{"formula": "bare (111)-oriented platinum surface", "case": "surface Pt atom (bonded to H and 9 Pt; 0.1 Å above the adsorbate-free surface's top heavy atom) beside the adsorbed product of the step NH2* → NH* + H* (earlier: NH2 is adsorbed alone), adsorption density 0.94 nm⁻²", "xc": "r2SCAN ΔSCF on r2SCAN+rVV10 geometries", "remark": "the program warned about the relaxation's electronic state; the product may have lower forms", "Pt 4f7/2 binding energy (referenced to the Fermi level, calibrated to one measured line) [eV]": 71.61, "XPS chemical shift of Pt 4f7/2 from the substrate component [eV]": 0.55, "Pt 4f7/2 XPS shift due to initial-state effects, measured from the substrate's own peak [eV]": 0.07, "final-state contribution to the Pt 4f7/2 core-level shift relative to the substrate peak [eV]": 0.48}